Calculated properties

FeCo9 (space group P-6m2) by rVV10 (remark: doubtful: it includes the strain energy of another functional's geometry) → formation enthalpy 0.03 eV per atom